At the HSE06 level, monoclinic CrBiS₂ (C2/m) shows a magnetization M of 0.00 μB per atom. According to vdW-DF-C09, monoclinic Co₂IrPd (P2₁/m) (remark: doubtful: it includes the strain energy of another functional's geometry) has an E_f of 0.11 eV/atom. At the r²SCAN level, tetragonal Gd₃Si₂ (P4/mbm) shows an average DOS within approximately ±0.2 eV of the Fermi level of 0.482 states/eV per atom, a spin polarization near the Fermi level of 28.38 % and a maximum spin magnetic moment on a single atom of 7.174 μB. At the PET-OMat-S (machine-learned potential) level, tetragonal Ti₄RuAl₅ (P4/mmm) shows a lowest q = 0 optical phonon frequency ν_opt (minus sign if imaginary) of 78.22 cm⁻¹.